DFT results

According to r²SCAN+rVV10, SnBi₆Sb₂Se [#5] has a bulk modulus of 41 GPa.

According to DFT (r2SCAN), Y3Ni3InSb2 [Imm2] has a bulk modulus of 91 GPa.

According to DFT-PBEsol, Ta2ZnC [P63/mmc] has a bulk modulus of 198 GPa.

According to r²SCAN+U, CuZnVO₄ [#148] has a bulk modulus of 106 GPa.